Simulation summary

formula; system; theory; remark; result
clean Cu(111); reaction SiMe2Cl2 → SiC2H6Cl* + Cl* (SiMe2Cl2 = dichlorodimethylsilane), A = 0.88 nm² per cell; RPBE//r²SCAN+rVV10; not checked against measurements; adsorbed-product state energy with respect to the isolated reactants 0.68 eV
clean Pt(111); "reaction HfCl4 → HfCl3* + Cl* at a full inhibitor layer of pyridine (bound by pyridine → C5H4N* + ½ H2; 4.2 per nm²), less one molecule per cell,, A = 1.67 nm² per cell"; optB88-vdW//r²SCAN+rVV10; "not checked against measurements; the inhibitors move aside, over an unknown barrier"; adsorbed-product state energy with respect to the isolated reactants -1.13 eV
clean Co(0001); "reaction [C4H9O3P]H* + Hf(NMe2)4 → [C4H9O3P]Hf(NMe2)3* + HNMe2 (Hf(NMe2)4 = tetrakis(dimethylamido)hafnium) at a full inhibitor layer of butylphosphonic acid (bound by BuPO3H2 → PC4H10O3* + ½ H2; 5.4 per nm²), less one molecule per cell,, A = 1.47 nm² per cell"; rev-vdW-DF2//r²SCAN+rVV10; not checked against measurements; "adsorbed-product state energy with respect to the isolated reactants 1.43 eV; ΔE_r for non-interacting reactants going to non-interacting products 1.02 eV"
a-MoO3 with 4.1 OH/nm² (Mo native oxide model); "reaction O-H* + MoO2Cl2 → O-MoO2Cl* + HCl at a full inhibitor layer of bis(dimethylamino)dimethylsilane (bound by SiMe2(NMe2)2 + H* → SiC4H12N* + C2H7N; 2.0 per nm²), A = 1.46 nm² per cell"; optB88-vdW//r²SCAN+rVV10; "not checked against measurements; one patch of a glass that a learned potential made"; "adsorbed-product state energy with respect to the isolated reactants -0.42 eV; ΔE_r for non-interacting reactants going to non-interacting products -0.06 eV"
amorphous HfO2 with 6.7 OH per 100 Å² of surface; "reaction HfCl4 → HfCl3* + Cl* at a full inhibitor layer of dichlorodimethylsilane (bound by SiMe2Cl2 + H* → SiC2H6Cl* + HCl; 3.3 per nm²), less one molecule per cell,, A = 1.19 nm² per cell"; HSE06-D3(BJ)//r²SCAN+rVV10; "not checked against measurements; one patch of a glass that a learned potential made"; adsorbed-product state energy with respect to the isolated reactants -1.44 eV
methyl-terminated amorphous SiO2 with residual OH (2.8 Si-CH3 and 1.4 OH per nm²), a model of SiOCH; "reaction AlH3(NMe3) → AlH3* + NMe3 (AlH3(NMe3) = trihydrido(trimethylamine)aluminium) at a full inhibitor layer of (dimethylamino)trimethylsilane (bound by SiMe3(NMe2) + H* → SiC3H9* + C2H7N; 0.7 per nm²), A = 1.45 nm² per cell"; r²SCAN+rVV10; "not checked against measurements; one patch of a glass that a learned potential made; the slab may have a lower form"; "adsorbed-product state energy with respect to the isolated reactants 0.27 eV; ΔE_r for non-interacting reactants going to non-interacting products 0.63 eV"
amorphous WO3 with an OH density of 4.1 nm⁻², as a model of native W oxide; "reaction O-H* + MoCl5 → O-MoCl4* + HCl at a full inhibitor layer of ethanol (bound by EtOH + OH* → C2H5O* + H2O; 3.4 per nm²), A = 1.46 nm² per cell"; optB88-vdW//r²SCAN+rVV10; "not checked against measurements; a surface atom is drawn up, over an unknown barrier; one patch of a glass that a learned potential made"; ΔE_r for non-interacting reactants going to non-interacting products -0.21 eV
clean Ru(0001); "reaction Ru(tmm)(CO)3 → C7H5O3Ru* + H* (by C-H scission; Ru(tmm)(CO)3 = tricarbonyl(trimethylenemethane)ruthenium) at a full inhibitor layer of butyltrihydroxysilane (bound by Si(nBu)(OH)3 → SiC4H11O3* + ½ H2; 5.1 per nm²), less one molecule per cell,, A = 1.57 nm² per cell"; rev-vdW-DF2//r²SCAN+rVV10; "not checked against measurements; the reference layer relaxed to a lower form"; adsorbed-product state energy with respect to the isolated reactants 0.59 eV